zinc bismuth iodide Zn3BiI3 (Pm) by HSE12s -> calculated bandgap 1.05 eV
hafnium tantalum titanium nitride HfTaTi2N4 (Cmmm) by PBEsol+DMFT -> calculated bandgap 0.00 eV
ordered Sc0.5Al0.5N (P-4m2), biaxial ε∥ = -2%, (001) plane by GW (G0W0 from HSE06) (remark: doubtful: the pseudopotential, basis or grid may have caused an error) -> calculated bandgap 3.84 eV
ordered Mg0.125Zn0.875O (P3m1), biaxial ε∥ = +3%, (0001) plane by r2SCAN+D3(BJ) -> calculated bandgap 1.56 eV
ordered Mg0.25Hg0.25Zn0.5S (P3m1) by ωB97X -> calculated bandgap 6.61 eV
carbon dioxide phase I, at 6 gigapascals by r2SCAN+D3(BJ) -> calculated bandgap 8.00 eV
magnesium gallium aluminum oxide MgGaAlO4 (R3m) by evGW@r2SCAN -> calculated bandgap 6.07 eV
Ru5Ge (P2/m), -1% uniaxial strain along [010] by HISS -> calculated bandgap 0.00 eV
NiCuZnAl (P4mm) by HSE06 -> calculated bandgap 0.00 eV
KPN2 (Fd-3m), keeping the RbPN2 lattice by HSE06 -> calculated bandgap 3.75 eV
2H-germanium, uniaxial strain ∥ [1-100]: +3% by PBEsol -> calculated bandgap 0.00 eV
sodium molybdenum thallium fluoride NaMoTl2F6 (Fm-3m), biaxial ε∥ = +1%, (111) plane by GW (G0W0 from r2SCAN) -> calculated bandgap 3.48 eV
potassium hydrogen sulfide (KHS) (P2_1/m), biaxial ε∥ = +2.4%, (001) plane by HSE06 -> calculated bandgap 4.27 eV
Na2AgPO4 (I-42m) by B1WC -> calculated bandgap 3.16 eV
ordered Zr0.5Ti0.5S2 (P-3m1), biaxial ε∥ = -1.5%, (0001) plane by r2SCAN+D3(BJ) -> calculated bandgap 0.50 eV
Mg2HgZn2Te5 (R3m) by PBEsol -> calculated bandgap 0.59 eV